compound; space group; case; functional; surface energy [J/m2]
(010)-oriented Sr₃Ga₄ surface; Immm; 11.8 Å film; r2SCAN meta-GGA; 0.9